Computed values

Cu3ZnCr4O12 in Im-3, cubic was studied in HSE06, where its size of the largest magnetic moment inside any chromium atomic sphere equals 2.27 Bohr magnetons.